DFT results

[harmonic transition-state theory on r2SCAN+rVV10//rev-vdW-DF2] the reaction CN* → C* + N* on Al-terminated RuAl(100) (remark: the same calculation in rev-vdW-DF2 missed its lab check on barriers): log10 kf(200 °C) in s⁻¹ = -10.3, log10 kf(300 °C) in s⁻¹ = -6.5, log10 kf(400 °C) in s⁻¹ = -3.9, log10 of the reverse reaction rate per site in s⁻¹ at unit coverages and 300 °C = 2.5
[harmonic transition-state theory on optB88-vdW//rev-vdW-DF2] formation of MoOCl2* and H2O* from MoO(OH)Cl2* and H* on the (001) facet of β-Mo2N terminated by both molybdenum and nitrogen (remark: the same calculation in rev-vdW-DF2 missed its lab check on barriers): log10 of the forward rate constant in s⁻¹ at 200 °C, per site at unit coverages = -7.3, log10 of the forward rate constant in s⁻¹ at 300 °C, per site at unit coverages = -3.5, log10 of the forward rate constant in s⁻¹ at 400 °C, per site at unit coverages = -0.9, log10 of the reverse reaction rate per site in s⁻¹ at unit coverages and 300 °C = 9.0
[harmonic transition-state theory on rev-vdW-DF2] Langmuir–Hinshelwood step acac(a) + NH3(a) → Hacac(a) + NH2(a) over Mo(321), Hacac: acetylacetone (enol), acac: acetylacetonate (remark: this method missed its lab check on barriers): log10 of the forward rate constant in s⁻¹ at 200 °C, per site at unit coverages = 3.5, log10 of the forward rate constant in s⁻¹ at 300 °C, per site at unit coverages = 4.9, log10 of the forward rate constant in s⁻¹ at 400 °C, per site at unit coverages = 5.9, log10 of the reverse reaction rate per site in s⁻¹ at unit coverages and 300 °C = 5.2
[harmonic transition-state theory on RPBE//rev-vdW-DF2] the reaction SiCl* + H* → HCl* + Si* on Si-terminated TaSi2(10-12): log10 of the forward rate constant in s⁻¹ at 200 °C, per site at unit coverages = -5.2, log10 of the forward rate constant in s⁻¹ at 300 °C, per site at unit coverages = -1.9, log10 of the forward rate constant in s⁻¹ at 400 °C, per site at unit coverages = 0.3, log10 of the reverse reaction rate per site in s⁻¹ at unit coverages and 300 °C = 6.8
[harmonic transition-state theory on RPBE//rev-vdW-DF2] reaction Si(CH3)2(N(C(CH3)(NCH3))(CH3))* → Si(CH3)(N(C(CH3)(NCH3))(CH3))* + CH3* on Ru(0001): log10 kf(200 °C) in s⁻¹ = 9.7, log10 kf(300 °C) in s⁻¹ = 10.3, log10 kf(400 °C) in s⁻¹ = 10.7, log10 of the reverse reaction rate per site in s⁻¹ at unit coverages and 300 °C = 5.3
[harmonic transition-state theory on rev-vdW-DF2] the reaction CH3NC(CH3)NCH2O* → CH3NC(CH3)NCHO* + H* on Cu(111) (remark: this method missed its lab check on barriers): log10 kf(200 °C) in s⁻¹ = 5.9, log10 kf(300 °C) in s⁻¹ = 7.2, log10 kf(400 °C) in s⁻¹ = 8.1, log10 of the reverse reaction rate per site in s⁻¹ at unit coverages and 300 °C = 3.0
[harmonic transition-state theory on RPBE//rev-vdW-DF2] reaction AlH(CH3)2* → AlH(CH3)* + CH3* on Al-terminated θ-CuAl2(001) precovered with 15.7 Al per nm², lateral cell area: 1.46 nm²: log10 kf(200 °C) in s⁻¹ = 9.0, log10 kf(300 °C) in s⁻¹ = 9.5, log10 kf(400 °C) in s⁻¹ = 9.9, log10 of the reverse reaction rate per site in s⁻¹ at unit coverages and 300 °C = 5.7, log10 of the reactive sticking probability at 300 °C = -2.0
[harmonic transition-state theory on rev-vdW-DF2] decomposition of surface-bound CH2CH to surface-bound CH2C and hydrogen adatom on Rh(111) (remark: this method missed its lab check on barriers): log10 kf(200 °C) in s⁻¹ = 12.3, log10 kf(300 °C) in s⁻¹ = 12.5, log10 kf(400 °C) in s⁻¹ = 12.6, log10 of the reverse reaction rate per site in s⁻¹ at unit coverages and 300 °C = 7.7
[harmonic transition-state theory on optB88-vdW//rev-vdW-DF2] fragmentation of the Si(CH3)3(OC(CF3)(CHC(CF3)(O))) adsorbate into surface-bound Si(CH3)2(OC(CF3)(CHC(CF3)(O))) and CH3 species on the iridium (111) surface (remark: the same calculation in rev-vdW-DF2 missed its lab check on barriers): log10 kf(200 °C) in s⁻¹ = 0.3, log10 kf(300 °C) in s⁻¹ = 2.3, log10 kf(400 °C) in s⁻¹ = 3.7, log10 of the reverse reaction rate per site in s⁻¹ at unit coverages and 300 °C = -4.7, log10 of the reactive sticking probability at 300 °C = -0.2
[harmonic transition-state theory on optB88-vdW//rev-vdW-DF2] AlCl2F* → AlCl2* + F* on Al/Ir-terminated IrAl(110) (remark: the same calculation in rev-vdW-DF2 missed its lab check on barriers; the saddle is mainly another motion than the bond's breaking): log10 kf(200 °C) in s⁻¹ = 1.5, log10 kf(300 °C) in s⁻¹ = 3.5, log10 kf(400 °C) in s⁻¹ = 5.0, log10 of the reverse reaction rate per site in s⁻¹ at unit coverages and 300 °C = 8.6, log10 of the reactive sticking probability at 300 °C = 0.0
[harmonic transition-state theory on r2SCAN+rVV10//rev-vdW-DF2] dissociation step *CCCCC → *CCCC + *C on the Si-terminated (111) facet of CoSi2 (remark: the same calculation in rev-vdW-DF2 missed its lab check on barriers; the surface itself rearranges; the barrier may be far too high, as the path may not begin at the reactant's lowest pose): log10 kf(200 °C) in s⁻¹ = -1.2, log10 kf(300 °C) in s⁻¹ = 1.4, log10 kf(400 °C) in s⁻¹ = 3.1, log10 of the reverse reaction rate per site in s⁻¹ at unit coverages and 300 °C = 8.4
[harmonic transition-state theory on RPBE//rev-vdW-DF2] AlH2F* → AlHF* + H* on the Al-terminated Al3Ta(110) surface: log10 kf(200 °C) in s⁻¹ = 6.7, log10 kf(300 °C) in s⁻¹ = 8.0, log10 kf(400 °C) in s⁻¹ = 8.9, log10 of the reactive sticking probability at 300 °C = 0.0
[harmonic transition-state theory on RPBE//rev-vdW-DF2] reaction Ru(tmm)(CO)3* → Ru(tmm)(CO)2* + CO* on Ru/Si-terminated CsCl-type RuSi(110), tmm: trimethylenemethane (remark: the saddle is mainly another motion than the bond's breaking; the reactant is unbound in this method, so this means little): log10 kf(200 °C) in s⁻¹ = -3.2, log10 kf(300 °C) in s⁻¹ = -0.6, log10 kf(400 °C) in s⁻¹ = 1.2
[harmonic transition-state theory on r2SCAN+rVV10//rev-vdW-DF2] the reaction SiCl2N(CH3)2* → N(CH3)2* + SiCl2* on Si-terminated C49-TiSi2(021) (axes a < c < b) (remark: the same calculation in rev-vdW-DF2 missed its lab check on barriers; the barrier may be too low, as DFT didn't follow the whole path): log10 kf(200 °C) in s⁻¹ = 9.2, log10 kf(300 °C) in s⁻¹ = 9.9, log10 kf(400 °C) in s⁻¹ = 10.5, log10 of the reverse reaction rate per site in s⁻¹ at unit coverages and 300 °C = 5.3
[harmonic transition-state theory on rev-vdW-DF2] the reaction SiHF* → SiH* + F* on Si-terminated hexagonal MoSi2(10-11) (remark: this method missed its lab check on barriers): log10 kf(200 °C) in s⁻¹ = 8.7, log10 kf(300 °C) in s⁻¹ = 9.4, log10 kf(400 °C) in s⁻¹ = 9.8, log10 of the reverse reaction rate per site in s⁻¹ at unit coverages and 300 °C = 7.9
[harmonic transition-state theory on r2SCAN+rVV10//rev-vdW-DF2] Langmuir–Hinshelwood step ScI* + H* → Sc* + HI* on the Al/Sc-terminated (111) face of Al3Sc (remark: the same calculation in rev-vdW-DF2 missed its lab check on barriers; no saddle, and the path may rise further): log10 of the forward rate constant in s⁻¹ at 200 °C, per site at unit coverages = -17.3, log10 of the forward rate constant in s⁻¹ at 300 °C, per site at unit coverages = -11.7, log10 of the forward rate constant in s⁻¹ at 400 °C, per site at unit coverages = -7.8
[harmonic transition-state theory on rev-vdW-DF2] decomposition SiH2I2* → SiHI2* + H* over Ni-terminated δ-Ni2Si(100), indexed with b < a < c (remark: this method missed its lab check on barriers; an adsorbate has partly split; it probably has a faster way to split): log10 kf(200 °C) in s⁻¹ = 11.4, log10 kf(300 °C) in s⁻¹ = 11.6, log10 kf(400 °C) in s⁻¹ = 11.8
[harmonic transition-state theory on rev-vdW-DF2] the reaction CH3CHCH2* → CH3CHCH* + H* on Al/Ni-terminated NiAl(110) (remark: this method missed its lab check on barriers): log10 kf(200 °C) in s⁻¹ = 5.8, log10 kf(300 °C) in s⁻¹ = 7.0, log10 kf(400 °C) in s⁻¹ = 7.9, log10 of the reverse reaction rate per site in s⁻¹ at unit coverages and 300 °C = 6.8, log10 of the reactive sticking probability at 300 °C = -6.7
[harmonic transition-state theory on optB88-vdW//rev-vdW-DF2] reaction Co(acac)* + H* → Co* + Hacac* on Co/Si-terminated CoSi(100), Hacac: acetylacetone (enol), acac: acetylacetonate (remark: the same calculation in rev-vdW-DF2 missed its lab check on barriers; the saddle is only one stage's, and another may be higher; DFT didn't follow the whole path): log10 of the forward rate constant in s⁻¹ at 200 °C, per site at unit coverages = -7.9, log10 of the forward rate constant in s⁻¹ at 300 °C, per site at unit coverages = -4.3, log10 of the forward rate constant in s⁻¹ at 400 °C, per site at unit coverages = -1.8, log10 of the reverse reaction rate per site in s⁻¹ at unit coverages and 300 °C = 3.6
[harmonic transition-state theory on RPBE//rev-vdW-DF2] surface reaction HI(ads) → H(ads) + I(ads) on Ni/Si-terminated NiSi(111) (remark: the saddle is mainly another motion than the bond's breaking): log10 kf(200 °C) in s⁻¹ = 12.3, log10 kf(300 °C) in s⁻¹ = 12.4, log10 kf(400 °C) in s⁻¹ = 12.4, log10 of the reverse reaction rate per site in s⁻¹ at unit coverages and 300 °C = -3.0, log10 of the reactive sticking probability at 300 °C = -3.0
[harmonic transition-state theory on RPBE//rev-vdW-DF2] AlH3Cl(ads) + TiCl3(ads) → TiHCl3(ads) + AlH2Cl(ads) on Al-terminated γ-TiAl(110) (remark: a bond is so stretched that an adsorbate may be little more than its pieces; may include the slab's own magnetism): log10 of the forward rate constant in s⁻¹ at 200 °C, per site at unit coverages = 10.4, log10 of the forward rate constant in s⁻¹ at 300 °C, per site at unit coverages = 10.8, log10 of the forward rate constant in s⁻¹ at 400 °C, per site at unit coverages = 11.1
[harmonic transition-state theory on RPBE//rev-vdW-DF2] the reaction SiClI* → SiI* + Cl* on Si-terminated TiSi(210) (axes b < c < a): log10 kf(200 °C) in s⁻¹ = 10.7, log10 kf(300 °C) in s⁻¹ = 11.1, log10 kf(400 °C) in s⁻¹ = 11.4, log10 of the reverse reaction rate per site in s⁻¹ at unit coverages and 300 °C = 10.7
[harmonic transition-state theory on optB88-vdW//rev-vdW-DF2] SiH3Cl* → SiH3* + Cl* step on the Si-terminated RhSi(011) slab (MnP prototype, axes b < a < c) (remark: the same calculation in rev-vdW-DF2 missed its lab check on barriers; the saddle is mainly another motion than the bond's breaking): log10 kf(200 °C) in s⁻¹ = 12.1, log10 kf(300 °C) in s⁻¹ = 12.1, log10 kf(400 °C) in s⁻¹ = 12.1, log10 of the reverse reaction rate per site in s⁻¹ at unit coverages and 300 °C = 2.7, log10 of the reactive sticking probability at 300 °C = -0.1
[harmonic transition-state theory on optB88-vdW//rev-vdW-DF2] MoF4* → MoF3* + F* on the Si-terminated Mo5Si3(110) surface (remark: the same calculation in rev-vdW-DF2 missed its lab check on barriers; the saddle is mainly another motion than the bond's breaking; further bonds break past the saddle): log10 kf(200 °C) in s⁻¹ = 9.8, log10 kf(300 °C) in s⁻¹ = 10.2, log10 kf(400 °C) in s⁻¹ = 10.6, log10 of the reverse reaction rate per site in s⁻¹ at unit coverages and 300 °C = 4.1